Relaxed structures from a DFT study of these cases:
- B on C's site with added H near the interface of SiO2 on the polar faces of 4H-SiC
- B on C's site near the interface of SiO2 on the polar faces of 4H-SiC

They can include metastable forms and reference structures, such as a clean host or a free molecule. Learned potentials proposed many of the starting structures, and made any amorphous part.

A periodic cell (BC90H9O63Si120, charge +2), relaxed in r2SCAN:
283
Lattice="11.0972 0 0 -0.4268 11.089 0 -0.8096 0.6209 25.9901" pbc="T T T"
C 4.063 4.651 0.496
C 4.941 1.651 0.65
C 3.175 7.647 0.621
C 7.965 1.059 0.742
C 0.977 5.32 0.728
C 6.163 6.882 0.694
C 8.281 9.05 0.694
C 10.856 0.137 0.757
C 1.893 2.403 0.762
C 10.018 3.071 0.781
C 7.04 3.911 0.776
C 9.19 6.09 0.816
C 0.191 8.312 0.801
C 5.312 9.837 0.782
C 2.324 10.583 0.755
Si 3.633 2.917 1.232
Si 2.76 5.874 1.164
Si 6.604 2.197 1.349
Si 5.744 5.15 1.286
Si 7.859 7.344 1.346
Si 4.884 8.106 1.327
Si 1.904 8.842 1.34
Si 7.041 10.343 1.272
Si 1.467 0.684 1.377
Si 0.612 3.599 1.383
Si 8.745 4.34 1.389
Si -0.217 6.609 1.434
Si 9.991 9.524 1.371
Si 4.041 11.063 1.362
Si 9.64 1.387 1.495
C 2.764 5.87 3.127
C 6.608 2.178 3.24
C 3.634 2.924 3.166
C 5.741 5.138 3.194
C 7.888 7.347 3.235
C 4.891 8.099 3.217
C 1.919 8.833 3.235
C 7.048 10.337 3.196
C 4.048 11.062 3.245
C 1.482 0.694 3.263
C 9.617 1.415 3.334
C 0.632 3.635 3.266
C 8.749 4.383 3.266
C -0.207 6.6 3.292
C 10.014 9.549 3.259
Si 5.324 3.415 3.84
Si 2.355 4.154 3.818
Si 4.463 6.368 3.82
Si 6.605 8.598 3.834
Si 6.185 0.456 3.86
Si 3.199 1.205 3.856
Si 0.226 1.922 3.921
Si 8.314 2.661 3.889
Si 10.46 4.873 3.891
Si 7.452 5.623 3.851
Si 1.512 7.101 3.85
Si 9.596 7.833 3.886
Si 3.621 9.334 3.865
Si 0.634 10.054 3.88
Si 8.742 10.778 3.897
C 5.333 3.414 5.75
C 2.363 4.16 5.74
C 4.474 6.376 5.735
C 6.609 8.598 5.743
C 6.19 0.449 5.762
C 3.206 1.205 5.771
C 0.225 1.929 5.804
C 8.32 2.664 5.777
C 10.464 4.884 5.778
C 7.462 5.63 5.752
C 1.514 7.11 5.757
C 9.604 7.842 5.778
C 3.628 9.337 5.771
C 0.642 10.063 5.785
C 8.746 10.787 5.786
Si 1.506 0.701 6.409
Si 9.603 1.428 6.387
Si 6.609 2.173 6.373
Si 3.634 2.929 6.385
Si 0.662 3.663 6.382
Si 8.749 4.396 6.372
Si 5.751 5.146 6.361
Si 2.784 5.88 6.383
Si -0.195 6.615 6.374
Si 7.885 7.362 6.365
Si 4.906 8.099 6.373
Si 1.929 8.835 6.396
Si 10.032 9.566 6.404
Si 7.038 10.31 6.393
Si 4.059 11.059 6.394
C 1.512 0.709 8.319
C 9.609 1.43 8.27
C 6.612 2.168 8.266
C 3.639 2.928 8.298
C 0.671 3.668 8.271
C 8.757 4.399 8.261
C 5.753 5.151 8.257
C 2.784 5.885 8.294
C -0.187 6.627 8.262
C 7.886 7.375 8.254
C 4.912 8.102 8.283
C 1.935 8.844 8.307
C 10.04 9.577 8.303
C 7.045 10.318 8.297
C 4.067 11.061 8.315
Si 7.021 3.898 8.841
Si 9.187 6.158 8.831
Si -0.205 0.218 8.922
Si 7.905 0.958 8.907
Si 4.916 1.704 8.932
Si 1.937 2.444 8.932
Si 10.065 3.149 8.852
Si 4.06 4.654 8.922
Si 1.077 5.389 8.912
Si 6.19 6.869 8.899
Si 3.214 7.609 8.928
Si 0.226 8.346 8.917
Si 8.327 9.088 8.914
Si 5.348 9.817 8.922
Si 2.366 10.567 8.94
C 10.075 3.142 10.725
C 7.017 3.887 10.704
C 9.186 6.17 10.688
C 7.916 0.966 10.827
C 4.064 4.66 10.841
C 1.072 5.39 10.832
C 6.192 6.866 10.812
C 3.218 7.615 10.849
C 0.229 8.349 10.825
C 8.333 9.096 10.831
C -0.625 11.323 10.834
C 4.925 1.72 10.884
C 1.937 2.46 10.854
C 5.367 9.811 10.854
C 2.375 10.579 10.884
Si 8.759 4.405 11.107
Si 9.617 1.473 11.447
Si 5.8 5.122 11.403
Si -0.236 6.609 11.4
Si 7.907 7.347 11.399
Si 10.051 9.594 11.424
Si 4.123 11.067 11.426
Si 1.508 0.743 11.457
Si 6.658 2.202 11.453
Si 3.623 2.962 11.51
Si 0.623 3.671 11.458
Si 2.78 5.89 11.462
Si 4.923 8.083 11.491
Si 1.934 8.838 11.467
Si 7.071 10.34 11.452
C 8.753 4.397 12.837
C 1.467 0.765 13.34
C 5.854 5.059 13.299
C -0.287 6.575 13.306
C 7.914 7.339 13.304
C 10.053 9.616 13.321
C 6.683 2.133 13.425
C 0.566 3.68 13.426
C 2.78 5.921 13.372
C 1.875 8.815 13.359
C 7.029 10.41 13.38
C 9.586 1.505 13.452
C 3.584 3.059 13.475
C 4.949 8.002 13.453
Si 7.651 5.49 13.819
B 6.714 0.628 13.927
Si 8.392 2.949 13.895
Si 10.206 4.851 13.864
Si 4.573 6.252 13.94
Si 1.393 7.087 13.931
Si 9.614 7.859 13.861
Si 0.666 10.114 13.948
Si 4.172 11.033 13.918
Si 0.183 1.952 14.016
Si 5.381 3.399 14
Si 2.236 4.284 14.043
Si 6.664 8.579 13.989
Si 8.78 10.832 13.965
Si 3.013 1.45 14.154
Si 3.519 8.936 14.245
O 5.895 0.391 15.204
C 8.742 4.465 15.168
H 1.228 7.099 15.38
O 9.571 7.976 15.502
O 5.511 3.581 15.64
O 4.725 6.106 15.577
O 7.006 8.595 15.62
O 0.755 10.319 15.595
O 8.749 10.556 15.646
O 0.235 1.69 15.732
O 1.945 4.476 15.659
O 2.722 1.475 15.78
O 3.227 8.582 15.804
Si 8.501 8.989 16.164
Si 1.44 0.662 16.335
H 8.726 4.513 16.252
Si 5.124 4.873 16.549
H 10.347 1.793 16.799
H 9.44 0.534 16.935
Si 5.986 0.556 16.928
O 7.251 1.54 17.168
Si 2.301 4.989 17.154
O 2.201 6.589 17.311
Si 2.916 8.032 17.294
O 3.819 4.501 17.432
O 9.7 1.337 17.479
O 4.699 1.282 17.559
O 5.775 10.178 17.563
O 6.217 5.277 17.663
O 8.755 8.946 17.734
O 1.104 11.509 17.919
O 4.373 7.907 17.973
O 1.975 9.058 18.108
Si 8.34 2.045 18.258
O 1.404 4.297 18.302
O 8.672 3.612 18.353
O 8.879 6.375 18.611
Si 5.467 8.908 18.587
Si 8.362 7.894 18.916
O 6.749 8.002 18.946
Si 4.537 2.061 19.005
Si 1.399 10.283 18.994
O 5.593 3.258 19.136
Si 5.877 4.854 19.229
O 3.022 2.493 19.291
Si 8.697 4.941 19.366
O 8.149 1.282 19.639
Si 1.853 3.53 19.673
O -0.028 9.99 19.668
H 4.801 5.616 19.85
O 4.875 9.493 19.95
O 5.027 1.013 20.108
O 7.249 5.007 20.077
O 0.532 2.759 20.22
O 2.48 10.605 20.171
O 9.025 8.44 20.267
O 9.862 4.701 20.434
Si 4.048 10.686 20.637
O 2.364 4.548 20.846
Si 10.021 9.589 20.836
Si 8.587 1.07 21.215
Si -0.536 3.468 21.241
O 9.127 10.866 21.274
O 9.428 2.393 21.624
O 1.034 6.632 21.739
O 7.25 0.907 22.104
O -0.252 8.971 22.07
Si 1.604 5.168 22.159
O 4.469 10.655 22.187
O 0.34 4.143 22.437
Si 0.209 7.589 22.761
Si 5.575 11.498 23.046
O 9.971 6.764 23.195
O 2.495 5.405 23.485
O 5.19 1.547 23.81
O 1.183 7.894 24.018
O 8.816 4.473 24.099
O 4.179 3.712 24.238
O 9.746 2.051 24.29
O 5.043 6.026 24.282
O 3.95 8.238 24.263
O 6.688 8.252 24.277
O 2.362 10.137 24.319
O 8.709 10.4 24.323
O 6.164 10.648 24.263
O -0.003 11.274 24.322
O 2.618 1.618 24.372
Si 9.584 5.878 24.485
Si 3.672 5.173 24.596
Si 4.082 2.216 24.757
Si 5.319 7.535 24.815
Si 2.449 8.586 24.76
Si 7.322 9.682 24.829
Si 1.494 11.349 24.902
Si 9.63 11.653 24.882
Si 8.79 3.136 25.046
O 7.439 2.153 25.329
O -0.091 5.677 25.287
O 8.557 6.786 25.357
H 1.001 3.036 25.656
H 6.262 4.518 25.67
H -0.637 8.886 25.695
H 4.471 10.472 25.679

A periodic cell (BC90H9O63Si120, charge +2), relaxed in r2SCAN:
283
Lattice="11.0972 0 0 -0.4268 11.089 0 -0.8096 0.6209 25.9901" pbc="T T T"
C 4.064 4.648 0.497
C 3.178 7.643 0.621
C 7.967 1.054 0.738
C 4.939 1.649 0.651
C 0.979 5.316 0.726
C 6.165 6.877 0.693
C 8.284 9.044 0.694
C 10.857 0.132 0.755
C 1.894 2.399 0.761
C 10.021 3.066 0.779
C 7.042 3.907 0.773
C 9.192 6.084 0.817
C 0.193 8.307 0.8
C 5.312 9.833 0.783
C 2.325 10.578 0.755
Si 3.634 2.915 1.234
Si 2.762 5.87 1.163
Si 6.605 2.192 1.345
Si 5.746 5.145 1.285
Si 7.862 7.338 1.347
Si 4.886 8.101 1.327
Si 1.906 8.836 1.339
Si 7.043 10.337 1.27
Si 1.468 0.679 1.376
Si 0.614 3.595 1.381
Si 8.747 4.335 1.388
Si -0.215 6.604 1.433
Si 9.993 9.518 1.369
Si 4.042 11.058 1.361
Si 9.642 1.382 1.493
C 2.767 5.865 3.125
C 6.612 2.172 3.237
C 3.636 2.919 3.166
C 5.745 5.132 3.193
C 7.892 7.341 3.234
C 4.894 8.092 3.217
C 1.923 8.827 3.233
C 7.051 10.331 3.193
C 4.051 11.056 3.244
C 1.485 0.689 3.261
C 9.62 1.409 3.331
C 0.635 3.63 3.264
C 8.753 4.377 3.264
C -0.203 6.594 3.291
C 10.018 9.543 3.257
Si 5.328 3.409 3.838
Si 2.358 4.148 3.817
Si 7.456 5.616 3.85
Si 4.467 6.362 3.819
Si 1.516 7.095 3.849
Si 6.609 8.592 3.832
Si 6.189 0.45 3.857
Si 3.203 1.2 3.854
Si 0.23 1.917 3.918
Si 8.318 2.654 3.886
Si 10.464 4.866 3.889
Si 9.6 7.827 3.885
Si 3.625 9.328 3.863
Si 0.638 10.048 3.878
Si 8.746 10.772 3.894
C 5.339 3.408 5.747
C 2.369 4.153 5.738
C 4.479 6.369 5.733
C 6.614 8.59 5.74
C 6.196 0.443 5.759
C 3.211 1.199 5.768
C 0.23 1.922 5.801
C 8.325 2.658 5.774
C 10.469 4.877 5.776
C 7.467 5.622 5.75
C 1.52 7.102 5.755
C 9.61 7.834 5.776
C 3.634 9.33 5.769
C 0.648 10.056 5.783
C 8.752 10.78 5.783
Si 1.511 0.694 6.406
Si 9.609 1.421 6.383
Si 6.614 2.166 6.369
Si 3.639 2.922 6.382
Si 0.668 3.656 6.38
Si 8.755 4.389 6.37
Si 5.757 5.138 6.36
Si 2.789 5.872 6.382
Si -0.19 6.607 6.372
Si 7.89 7.355 6.363
Si 4.912 8.092 6.37
Si 1.935 8.827 6.393
Si 10.038 9.558 6.4
Si 7.044 10.303 6.389
Si 4.065 11.053 6.39
C 1.519 0.702 8.314
C 9.616 1.422 8.266
C 6.619 2.161 8.262
C 3.646 2.921 8.296
C 0.679 3.66 8.269
C 8.764 4.392 8.258
C 5.76 5.142 8.256
C 2.792 5.876 8.293
C -0.18 6.618 8.259
C 7.893 7.367 8.252
C 4.92 8.092 8.28
C 1.943 8.835 8.302
C 10.047 9.569 8.298
C 7.052 10.31 8.292
C 4.074 11.054 8.31
Si 10.073 3.141 8.848
Si 7.029 3.891 8.838
Si 9.195 6.151 8.83
Si 7.912 0.95 8.901
Si 4.923 1.697 8.927
Si 1.946 2.436 8.932
Si 4.067 4.645 8.922
Si 1.084 5.381 8.911
Si 6.198 6.86 8.897
Si 3.221 7.6 8.925
Si 0.234 8.337 8.913
Si 8.334 9.08 8.91
Si 5.354 9.808 8.915
Si 2.372 10.558 8.932
Si -0.624 11.299 8.916
C 10.084 3.134 10.719
C 7.027 3.878 10.703
C 9.195 6.163 10.687
C 7.923 0.956 10.818
C 4.073 4.65 10.844
C 1.08 5.38 10.831
C 6.202 6.855 10.812
C 3.227 7.605 10.845
C 0.239 8.339 10.818
C 8.34 9.087 10.826
C 5.372 9.801 10.845
C -0.614 11.314 10.824
C 4.934 1.713 10.881
C 1.95 2.452 10.856
C 2.381 10.568 10.871
Si 8.771 4.398 11.103
Si 9.628 1.462 11.436
Si 6.669 2.191 11.444
Si 5.811 5.111 11.403
Si -0.226 6.602 11.401
Si 7.916 7.34 11.399
Si 10.062 9.585 11.415
Si 7.074 10.33 11.442
Si 4.126 11.056 11.407
Si 1.519 0.732 11.452
Si 3.635 2.953 11.518
Si 0.632 3.66 11.458
Si 2.787 5.881 11.459
Si 4.931 8.073 11.487
Si 1.942 8.828 11.46
C 8.768 4.393 12.833
C 1.485 0.751 13.329
C 5.87 5.047 13.305
C -0.276 6.568 13.31
C 7.924 7.332 13.306
C 10.064 9.606 13.302
C 9.598 1.491 13.418
C 6.701 2.121 13.425
C 0.577 3.663 13.421
C 2.789 5.91 13.369
C 1.887 8.807 13.351
C 7.02 10.399 13.364
C 3.604 3.052 13.508
C 4.96 7.99 13.45
Si 7.67 5.484 13.82
B 6.731 0.616 13.913
Si 8.425 2.934 13.875
Si 10.225 4.84 13.861
Si 4.58 6.241 13.929
Si 1.406 7.082 13.931
Si 9.624 7.858 13.867
Si 0.673 10.103 13.945
Si 4.181 11.031 13.88
Si 0.191 1.927 14.016
Si 5.411 3.389 14.006
Si 2.239 4.277 14.047
Si 6.673 8.569 13.998
Si 8.79 10.822 13.953
Si 3.016 1.436 14.172
Si 3.532 8.934 14.232
O 5.924 0.405 15.236
C 8.762 4.448 15.166
H 1.25 7.103 15.383
O 9.572 7.984 15.502
O 4.729 6.077 15.567
O 7.006 8.595 15.627
O 0.764 10.293 15.588
O 8.733 10.551 15.589
O 0.216 1.645 15.693
O 5.64 3.569 15.679
O 1.926 4.492 15.657
O 2.713 1.447 15.792
O 3.242 8.602 15.794
Si 8.513 9.026 16.157
Si 1.399 0.648 16.33
H 8.766 4.499 16.251
Si 5.138 4.874 16.558
H 6.881 2.583 16.687
Si 5.979 0.557 16.921
H 10.185 1.611 16.916
O 7.234 1.758 17.123
Si 2.315 4.991 17.146
O 2.292 6.592 17.313
Si 2.951 8.06 17.289
O 3.823 4.439 17.386
O 4.746 1.323 17.588
O 5.911 10.263 17.622
O 6.2 5.303 17.687
O 8.766 8.956 17.727
O 9.781 1.357 17.77
O 4.428 8 17.937
O 1.121 11.495 17.912
O 1.99 9.05 18.119
O 1.414 4.34 18.311
Si 8.514 2.086 18.358
O 8.593 3.689 18.405
O 8.88 6.404 18.634
Si 5.517 8.961 18.609
Si 8.384 7.929 18.918
Si 4.521 2.102 19.045
O 6.769 8.032 18.976
Si 1.402 10.284 18.991
O 5.556 3.315 19.176
O 2.995 2.509 19.293
Si 5.849 4.91 19.263
Si 8.662 4.999 19.42
O 8.021 1.345 19.679
Si 1.833 3.559 19.68
O -0.009 9.985 19.684
H 4.752 5.678 19.837
O 4.899 9.553 19.95
O 7.206 5.097 20.122
O 4.999 1.059 20.152
O 0.506 2.808 20.227
O 2.485 10.612 20.17
O 9.034 8.462 20.278
O 9.82 4.739 20.49
Si 4.04 10.714 20.655
Si 10.022 9.616 20.84
O 2.357 4.566 20.858
Si 8.556 1.089 21.223
O 9.115 10.898 21.243
Si -0.557 3.497 21.263
O 9.41 2.409 21.622
O 1.023 6.653 21.745
O 7.246 0.904 22.143
O -0.27 8.998 22.092
Si 1.595 5.189 22.169
O 4.46 10.658 22.204
O 0.332 4.163 22.456
Si 0.196 7.61 22.766
Si 5.566 11.494 23.07
O 9.964 6.774 23.199
O 2.492 5.428 23.491
O 5.185 1.548 23.829
O 1.173 7.905 24.024
O 8.821 4.47 24.096
O 4.157 3.71 24.231
O 9.754 2.048 24.288
O 5.046 6.018 24.284
O 3.949 8.228 24.262
O 6.689 8.246 24.273
O 2.371 10.136 24.322
O 8.7 10.402 24.318
O 6.149 10.636 24.283
O -0.005 11.259 24.324
O 2.608 1.616 24.373
Si 9.585 5.878 24.483
Si 3.668 5.174 24.597
Si 4.069 2.218 24.762
Si 5.32 7.529 24.813
Si 2.449 8.584 24.761
Si 7.321 9.675 24.831
Si 1.493 11.342 24.903
Si 9.629 11.648 24.879
Si 8.795 3.132 25.044
O 7.447 2.145 25.326
O -0.09 5.676 25.285
O 8.555 6.78 25.358
H 1.004 3.033 25.655
H 6.265 4.514 25.668
H -0.634 8.88 25.694
H 4.469 10.466 25.681

A periodic cell (BC90H9O63Si120, charge +2), relaxed in r2SCAN:
283
Lattice="11.0972 0 0 -0.4268 11.089 0 -0.8096 0.6209 25.9901" pbc="T T T"
C 4.063 4.64 0.488
C 4.928 1.639 0.636
C 3.172 7.632 0.615
C 7.957 1.045 0.722
C 1.883 2.388 0.745
C 0.972 5.306 0.714
C 6.16 6.87 0.688
C 8.279 9.03 0.698
C 2.316 10.565 0.743
C 10.85 0.115 0.754
C 10.01 3.056 0.771
C 7.032 3.896 0.764
C 9.184 6.071 0.802
C 0.184 8.295 0.789
C 5.301 9.822 0.773
Si 2.754 5.859 1.148
Si 3.623 2.905 1.215
Si 6.594 2.181 1.329
Si 5.739 5.137 1.276
Si 7.855 7.325 1.339
Si 4.878 8.091 1.317
Si 1.896 8.824 1.324
Si 7.032 10.326 1.252
Si 4.03 11.048 1.345
Si 1.458 0.667 1.361
Si 0.603 3.585 1.365
Si 8.736 4.323 1.374
Si -0.225 6.591 1.418
Si 9.984 9.504 1.365
Si 9.631 1.37 1.478
C 3.618 2.909 3.148
C 2.749 5.853 3.11
C 1.468 0.678 3.247
C 6.594 2.161 3.222
C 0.616 3.619 3.248
C 5.728 5.122 3.181
C 7.876 7.328 3.225
C 4.878 8.081 3.205
C 1.904 8.815 3.219
C 10.001 9.53 3.25
C 7.034 10.321 3.179
C 4.033 11.046 3.228
C 9.601 1.398 3.317
C 8.735 4.367 3.251
C -0.223 6.582 3.277
Si 6.17 0.439 3.837
Si 3.183 1.19 3.834
Si 5.309 3.398 3.819
Si 2.338 4.138 3.798
Si 7.437 5.605 3.837
Si 4.447 6.35 3.801
Si 1.496 7.082 3.83
Si 6.591 8.581 3.816
Si 3.605 9.316 3.843
Si 0.209 1.907 3.899
Si 8.299 2.644 3.869
Si 10.444 4.856 3.873
Si 9.582 7.815 3.873
Si 0.618 10.037 3.862
Si 8.727 10.761 3.878
C 6.17 0.431 5.739
C 3.183 1.188 5.746
C 5.312 3.396 5.728
C 2.34 4.143 5.719
C 7.441 5.612 5.739
C 4.451 6.354 5.713
C 1.491 7.088 5.736
C 6.589 8.579 5.724
C 3.606 9.317 5.747
C 0.201 1.914 5.782
C 8.3 2.648 5.757
C 10.442 4.867 5.761
C 9.584 7.824 5.765
C 0.62 10.045 5.767
C 8.727 10.771 5.767
Si 6.589 2.155 6.346
Si 5.728 5.126 6.339
Si 7.863 7.345 6.348
Si 4.882 8.077 6.342
Si 1.48 0.686 6.379
Si 9.581 1.412 6.365
Si 3.609 2.912 6.356
Si 0.638 3.646 6.36
Si 8.728 4.379 6.354
Si 2.76 5.86 6.36
Si -0.218 6.596 6.356
Si 1.905 8.812 6.367
Si 10.009 9.548 6.385
Si 7.018 10.293 6.365
Si 4.037 11.04 6.361
C 6.588 2.15 8.237
C 8.731 4.383 8.245
C 5.726 5.131 8.235
C -0.215 6.607 8.247
C 7.86 7.359 8.24
C 4.883 8.074 8.248
C 1.477 0.694 8.282
C 9.58 1.414 8.251
C 3.608 2.913 8.264
C 0.642 3.65 8.252
C 2.755 5.865 8.273
C 1.903 8.815 8.272
C 10.009 9.559 8.289
C 7.02 10.301 8.266
C 4.036 11.039 8.278
Si 10.037 3.132 8.835
Si 6.995 3.88 8.815
Si 9.159 6.141 8.817
Si 7.876 0.937 8.88
Si 4.887 1.69 8.882
Si 1.908 2.425 8.902
Si 4.031 4.635 8.894
Si 1.048 5.37 8.896
Si 6.163 6.85 8.872
Si 3.185 7.588 8.899
Si 0.195 8.325 8.896
Si 8.293 9.074 8.899
Si 5.324 9.787 8.869
Si 2.321 10.54 8.88
Si -0.661 11.291 8.899
C 10.043 3.125 10.71
C 6.987 3.868 10.679
C 9.152 6.156 10.678
C 7.882 0.945 10.806
C 4.887 1.702 10.815
C 1.904 2.439 10.826
C 4.033 4.641 10.816
C 1.04 5.37 10.82
C 6.162 6.848 10.786
C 3.185 7.593 10.825
C 0.188 8.329 10.808
C 8.284 9.09 10.83
C 5.33 9.774 10.779
C 2.308 10.543 10.792
C -0.659 11.308 10.813
Si 8.728 4.388 11.091
Si 4.052 11.025 11.277
Si 1.483 0.717 11.417
Si 9.586 1.455 11.43
Si 6.616 2.177 11.403
Si 0.594 3.65 11.444
Si 5.771 5.108 11.366
Si 2.751 5.87 11.445
Si -0.268 6.591 11.392
Si 7.87 7.335 11.389
Si 1.896 8.818 11.432
Si 10.011 9.582 11.405
Si 6.997 10.333 11.434
Si 3.592 2.937 11.466
Si 4.891 8.061 11.459
C 8.728 4.387 12.822
C 1.483 0.727 13.302
C 5.835 5.063 13.258
C -0.315 6.564 13.303
C 7.879 7.334 13.299
C 1.845 8.797 13.33
C 9.999 9.607 13.295
C 9.565 1.488 13.435
C 6.642 2.132 13.365
C 3.565 3.04 13.446
C 0.544 3.655 13.415
C 2.757 5.899 13.361
C 4.921 7.973 13.439
C 6.862 10.424 13.408
Si 4.139 10.965 13.545
Si 7.629 5.483 13.808
Si 8.388 2.946 13.889
Si 5.353 3.423 13.914
Si 10.184 4.834 13.858
Si 4.548 6.228 13.929
Si 1.373 7.07 13.924
Si 9.579 7.851 13.864
Si 0.634 10.094 13.934
B 6.669 0.692 13.989
Si 0.192 1.92 14.028
Si 2.21 4.264 14.038
Si 6.62 8.551 14.019
Si 8.745 10.839 13.987
Si 3.053 1.414 14.126
Si 3.508 8.934 14.213
C 8.712 4.447 15.162
H 1.23 7.098 15.377
O 6.188 0.832 15.498
H 5.911 1.794 15.533
O 9.535 7.977 15.497
O 5.533 3.498 15.578
O 4.753 6.024 15.557
O 6.976 8.578 15.637
O 0.738 10.271 15.572
O 8.692 10.541 15.602
O 2.82 1.328 15.747
O 0.307 1.651 15.689
O 1.947 4.457 15.657
O 3.238 8.639 15.782
H 8.697 4.477 16.249
Si 8.482 9.012 16.175
Si 1.461 0.612 16.318
Si 5.157 4.792 16.539
Si 2.351 4.973 17.147
H 10.421 1.816 17.165
Si 6.3 0.679 17.263
O 2.355 6.581 17.265
Si 2.986 8.064 17.284
O 7.54 1.667 17.392
O 3.847 4.396 17.387
O 6.252 5.185 17.645
O 8.766 8.963 17.734
O 6.003 10.233 17.667
O 4.949 1.398 17.763
O 4.467 8.021 17.916
O 1.22 11.464 17.891
O 10.086 1.525 18.026
O 2.011 9.012 18.144
O 1.451 4.352 18.326
Si 8.674 2.126 18.475
O 8.73 3.749 18.518
Si 5.561 8.951 18.63
O 8.992 6.464 18.712
O 6.795 7.992 18.995
Si 8.417 7.962 18.963
Si 1.457 10.275 19.007
Si 4.576 2.161 19.188
O 3.014 2.505 19.331
Si 5.905 4.983 19.266
O 5.519 3.424 19.42
Si 8.741 5.054 19.496
Si 1.868 3.58 19.708
H 4.839 5.867 19.721
O 0.037 10.02 19.702
O 8.177 1.413 19.828
O 4.942 9.569 19.957
O 7.255 5.207 20.123
O 2.541 10.595 20.187
O 5.013 1.1 20.303
O 0.532 2.876 20.286
O 9.019 8.588 20.304
O 9.848 4.82 20.633
Si 4.087 10.71 20.701
O 2.414 4.604 20.864
Si 10.073 9.678 20.876
Si -0.508 3.559 21.349
Si 8.661 1.145 21.351
O 9.245 10.97 21.378
O 1.056 6.677 21.74
O 9.489 2.474 21.774
O -0.225 9.003 22.099
O 7.327 0.912 22.239
Si 1.658 5.23 22.174
O 4.539 10.6 22.242
O 0.421 4.203 22.525
Si 0.209 7.608 22.765
Si 5.609 11.494 23.1
O 9.971 6.774 23.187
O 2.556 5.505 23.485
O 5.183 1.544 23.817
O 1.162 7.89 24.044
O 8.826 4.46 24.086
O 4.131 3.701 24.215
O 9.761 2.034 24.316
O 5.092 5.996 24.299
O 3.945 8.192 24.258
O 6.688 8.248 24.265
O 2.377 10.118 24.314
O 8.705 10.38 24.324
O 6.154 10.65 24.345
O -0.007 11.238 24.319
O 2.604 1.597 24.358
Si 9.586 5.872 24.466
Si 3.695 5.177 24.595
Si 4.061 2.207 24.744
Si 5.329 7.519 24.808
Si 2.449 8.565 24.756
Si 7.324 9.664 24.839
Si 1.493 11.323 24.889
Si 9.631 11.628 24.882
Si 8.789 3.125 25.036
O 7.433 2.148 25.312
O -0.095 5.662 25.276
O 8.551 6.769 25.343
H 0.991 3.02 25.64
H 6.257 4.505 25.659
H -0.648 8.871 25.684
H 4.454 10.452 25.672
